First-principles data

- hydroxylated (-111) facet of m-HfO2 bearing 2.3 terminal and 2.3 bridging OH groups plus 2.3 adsorbed H2O per nm², N atom (in C6H19HfN3; bonded to 2 C and Hf) of reacted Hf(NMe2)4 (split into C6H19HfN3 (with H from the slab, on Hf and O) and C2H7N (with H from the slab, with no bond to the surface)), coverage 0.76 per nm²: PBEsol ΔSCF on r2SCAN+rVV10 geometries (remark: not checked against measurements; other products may be lower) N 1s binding energy shift relative to N bonded to 2 C and one Hf in gas-phase TDMAH -0.57 eV